Computed values

Crystal & Symmetry & lab value & Theory & Formation enthalpy [eV/atom] \\
\hline
SnAg2Te2Se & Cmc21 & - & r2SCANh & -0.23 \\
Mn5Si3-type Zr5Si3 & P63/mcm & formation enthalpy = -147 kcal/mol, or -0.797 eV/atom (hexagonal) & r²SCAN & -0.87 \\
In2SrS4 & Imma & - & r²SCAN & -1.15 \\
Fe3GaSi2 & P6/mmm & - & r²SCAN & -0.21 \\